Fe-Pd-Au compound FePd₅Au₆ (Immm, #71) by r2SCAN meta-GGA → nearest-neighbour Fe–Pd distance 2.73 Å, nearest-neighbour Pd–Au distance 2.77 Å